Within PET-OMAD-S (machine-learned potential), TaNbPd4 (space group Pmmm) (remark: without LO-TO splitting) is found to have a highest zone-center phonon of 210 cm-1.